Calculated properties

Task: estimate the DFT-r2SCAN result for an O atom (neighbours Zn at 1.93 Å (which has 4 O), Zn at 1.98 Å (4 O), Zn at 1.99 Å (3 O), Zn at 2.23 Å (4 O); 3.94 Å from the defect) at an O vacancy (charge +2; the missing O was bonded to 4 Zn; nearest metals Zn at 2.0 Å, Zn at 2.2 Å, Zn at 2.6 Å, Zn at 2.9 Å and Zn at 3.3 Å) in amorphous GaZnO_x (Ga/Zn = 1/5) (remark: not checked against measurements; a learned potential made the glass; without the cell's charged background, about 0.2 eV higher per unit of positive charge; with the core hole its sign may differ).
Answer: initial-state O 1s core-level binding energy shift relative to the O average in the defect-free film 0.53 eV and initial-state chemical shift of the O 1s XPS binding energy from the same atom's defect-free value 0.82 eV

Task: estimate the HSE06 on r2SCAN geometries result for a Ga atom (bonded to 5 O; 3.66 Å from the defect) at interstitial H (charge +1; as a hydroxyl; nearest metals In at 2.7 Å, In at 2.7 Å, In at 2.7 Å, In at 3.2 Å and In at 3.2 Å) in amorphous In-Ga-Zn oxide (In:Ga:Zn = 10:1:1) (remark: such values missed their lab check; a learned potential made the glass; the structure isn't a minimum in HSE06; the sign means little, as η is near 1).
Answer: gallium-71 quadrupolar coupling C_Q -16.3 MHz

Task: estimate the LDA on PBEsol geometries result for vacancies created by randomly removing Al atoms in RuAl in No. 221 (11.8 per 100 lattice sites, i.e. 24% of the Al sublattice, ferromagnetic initialization) (remark: relaxed without spin).
Answer: mean absolute local magnetic moment 0.00 Bohr magnetons and max. abs. site magnetic moment 0.00 Bohr magnetons

Q: What does DFT-HSE06 give for the complex formed by Si at the Hf position and La at the Hf position in HfO2 in No. 29 (ground-state configuration in each charge state) (remark: not checked against measurements)?
A: The lowest of the three principal elastic dipole components, charge -1, Fermi level pinned to the VBM (positive = lattice dilation) is 16.7 eV, the median eigenvalue of P_ij for q = -1 and E_F = E_v (positive = lattice expansion) is 22.6 eV and the largest principal elastic dipole component, q = -1, Fermi level referenced to and set at the VBM (positive sign for lattice dilation) is 27.0 eV.

Task: estimate the LAK on r2SCAN geometries result for an O atom (bonded to 1 In, 1 Ga and 1 Zn; to 1 In, 2 Ga and 1 Zn without the defect; 2.95 Å from the defect) at interstitial H (charge +1; as a hydroxyl; nearest metals Zn at 2.4 Å, Ga at 2.4 Å, Zn at 2.6 Å, In at 2.7 Å and Ga at 3.3 Å) in amorphous 1:1:4 indium-gallium-zinc oxide (remark: such values missed their lab check; a learned potential made the glass; includes a lasting rearrangement of the glass).
Answer: ¹⁷O NMR quadrupolar coupling parameter C_Q 4.14 MHz

Q: What does LAK ΔSCF on r2SCAN geometries give for a Zn atom (neighbours O at 1.95, 1.99 and 2.07 Å; H at 1.62 Å; nearest metal Zn at 2.95 Å; 1.62 Å from the defect) at an O vacancy holding two H (charge 0; as two H on metals; the missing O was bonded to 2 In and 2 Zn; nearest metals Zn at 1.9 Å, In at 2.4 Å, Zn at 2.6 Å, In at 2.8 Å and Zn at 3.0 Å) in amorphous In-Zn oxide (In:Zn = 1:2) (remark: not checked against measurements; a learned potential made the glass)?
A: The ΔBE(Zn 2p) relative to the Zn mean in the defect-free film is 0.15 eV.

Task: estimate the ωB97M-V//ωB97X-D3(BJ) result for the gas-phase oxidative addition RhCp(CO) + PH3 → RhH(PH2)Cp(CO) (remark: this method missed its lab check on transition metals' reaction enthalpies).
Answer: heat of reaction ΔH at 298 K -165.2 kJ/mol, ΔG_r at 1 bar and 100 °C -105.2 kJ/mol, ΔG_r at 1 bar and 200 °C -89.0 kJ/mol, ΔG_r at 1 bar and 300 °C -73.0 kJ/mol and ΔG_r at 1 bar and 400 °C -57.1 kJ/mol

Task: estimate the DFT-r2SCAN result for an O atom (bonded to 1 In and 3 Zn; 2.92 Å from the defect) at an O vacancy with one H 2.9 Å away (charge -1; as H on metal; the missing O was bonded to 3 In; the metals nearest to the vacant site are In at 1.9 Å, In at 1.9 Å, In at 2.0 Å, Zn at 2.9 Å and Ga at 3.5 Å) in amorphous InGaZnO4 (cooled at 3 K/ps) (remark: such values missed their lab check; a learned potential made the glass; metals trap two of the electrons, and in HSE06 such forms are almost never as stable as charge +1; includes a lasting rearrangement of the glass).
Answer: ¹⁷O NMR quadrupolar coupling parameter C_Q -2.31 MHz and asymmetry η_Q of the quadrupole coupling tensor 0.78

Task: estimate the r2SCAN+rVV10 result for single Nb atom on freestanding h-BN monolayer with a 21.8° tilt grain boundary of pentagon-heptagon (5-7) pairs containing N-N bonds (adatom site after deposition from below) (remark: this method missed its lab check).
Answer: Δz from the sheet mid-plane (positive upward) -2.47 angstrom

Task: estimate the DFT-r2SCAN result for Pd at the Zr position in monoclinic ZrO2 (spin state with total moment 0 μB for defect charge 0 and 1 μB for defect charge -1) (remark: the host also self-traps holes; such barriers missed their lab check, and real ones can be far lower).
Answer: classical activation energy for hole capture at charge -1, from the CC diagram 0.17 eV and non-radiative hole-capture barrier by Marcus theory, starting from charge state -1 0.13 eV

Task: estimate the B3LYP-D4/C-PCM with no outer waters result for the aqueous [Pb(C3H2O4)(OH)(H2O)2]⁻ ion (distorted seesaw, singlet, ligand bound by 1 carboxyl O; ligand, in any protonation state: malonate).
Answer: O–H bond length of the H with the most positive partial charge 0.970 angstrom, zero-point vibrational energy 301.5 kJ/mol and coordination number of the Pb center 4

Task: estimate the DFT-r2SCAN result for a Zn atom (bonded to 4 O; 2.90 Å from the defect) at an O vacancy with one H 2.5 Å away (charge -1; as H on metal; the missing O was bonded to 1 Ga and 2 Zn; the metals nearest to the vacant site are Zn at 1.3 Å, Ga at 1.7 Å, Ga at 2.8 Å, Zn at 2.9 Å and Zn at 3.4 Å) in amorphous 1:3:6 indium-gallium-zinc oxide (remark: such values missed their lab check; a learned potential made the glass; metals trap two of the electrons, and in HSE06 such forms are almost never as stable as charge +1).
Answer: ⁶⁷Zn C_Q -20.1 MHz and asymmetry η_Q of the quadrupole coupling tensor 0.35

Task: estimate the optB88-vdW//rev-vdW-DF2 result for the reaction N2H4* → NH2NH* + H* on Ru(0001) precovered with 5.9 O per nm² (1.02 nm² cell) (remark: not checked against measurements).
Answer: ΔE_r (each adsorbed species calculated separately) -0.15 eV

Q: What does r2SCAN on r2SCAN+rVV10 geometries give for an F atom (in F3S; bonded to S; F-S 1.59 Å) of reacted SF4 (split into CH3F3S (with CH3 from the slab, with no bond to the surface) and F (on Si)) on α-cristobalite SiO2(101) with 2.4 OSiMe3 and 2.4 OH per nm² (coverage 0.61 per nm²) (remark: one of several forms of this termination; other products may be lower)?
A: The Bader atomic charge q(F) in the electronic ground state is -0.67 e, the final-state Bader charge of F, including the core-hole charge is 0.04 e and the core-hole-induced increase in the adsorbate's Bader electron count (overestimates CT) is 0.26.

Task: estimate the PBE0-D3(BJ)/SMD//B3LYP-D4 result for the aqueous oxidation of the Si-Ge bond of SiH2(OH)-GeH3 (a cluster model of SiGe) by H2SO5 (3 further explicit waters, etchant at 1 mol/L, its parts already together, multistep oxidation) (remark: this method missed its lab check; a lower path may exist; ωB97M-V's barriers for Ge and SiGe are far above those from measured etch rates).
Answer: effective activation Gibbs energy at 25 °C (maximum rise above the lowest preceding minimum, reactants included) 76.9 kJ/mol and log10 of the pseudo-first-order Eyring rate constant per bond in s⁻¹ at 25 °C and 1 mol/L preassociated etchant -0.7

Task: estimate the PBE0-D3(BJ) on r2SCAN+rVV10 geometries result for the reaction Si-O + H2S → Si-SH + H-O of one molecule with one Si-O bond in porous OSG (SiCOH) with CH3/Si = 2/3 (Si27C18O45H54 cell) (attack on Si bonded to 3 O and 1 C, cleaving one typical 1.63 Å bond to O that bridges 2 Si at 143°) (remark: the glass is a bond-switching model).
Answer: calculated supercell bandgap at the Γ point prior to insertion of the molecule 7.82 eV, calculated supercell band gap at Γ with the unreacted molecule nearby 6.55 eV, calculated supercell bandgap at the Γ point in the transition state 6.07 eV and calculated zone-center band gap of the reacted supercell 6.63 eV